First-principles data

[LDA] PdNiTe2Se2 (P2/m), periodic 1/1 multilayer: density of states within about 0.4 eV of the Fermi level = 0.481 states/eV per atom
[PBE] Pd2GeSi (Pmc21): density of states within about 0.4 eV of the Fermi level = 0.279 states/eV per atom
[PBE] InAlNSb (P3m1): density of states within about 0.4 eV of the Fermi level = 0.224 states/eV per atom
[PBEsol] CoNiSi4 (P4/mmm), 1 + 1 superlattice: density of states within about 0.4 eV of the Fermi level = 0.198 states/eV per atom
[PBEsol] CuRh (R-3m), periodic 1/1 multilayer (remark: doubtful): density of states within about 0.4 eV of the Fermi level = 1.133 states/eV per atom
[MS2] TiCoPtCu (Pmmm): density of states within about 0.4 eV of the Fermi level = 0.336 states/eV per atom
[PBEsol] Ru2Co2Zn2SiGe (P-4m2), 1 + 1 superlattice: density of states within about 0.4 eV of the Fermi level = 0.462 states/eV per atom
[PBE] PdNiGe2 (Pmn2_1): density of states within about 0.4 eV of the Fermi level = 0.328 states/eV per atom